Calculated properties

1. (100) surface of molybdenum, initially bare, with 10.1 sulfur atoms added per square nanometer, recoil ejection of Mo from the surface, θ = 0° kick along the outward normal to Mo, 11.1 eV, anchored by 9 Mo-Mo and 4 Mo-S bonds, 1.56 Å below the highest atom, 0.79 nm² cell, 0 K, single trajectory: r2SCAN molecular dynamics local magnetic moment in the atomic spheres of the Mo at 12.8 fs 0.00 μ_B, local magnetic moment in the atomic spheres of the Mo at 23.74 fs 1.53 μ_B, local magnetic moment in the atomic spheres of the Mo at 38.67 fs 2.89 μ_B, local magnetic moment in the atomic spheres of the Mo at 52.04 fs 3.39 μ_B, local magnetic moment in the atomic spheres of the Mo at 69.43 fs 3.79 μ_B, local magnetic moment in the atomic spheres of the Mo at 88.99 fs 4.05 μ_B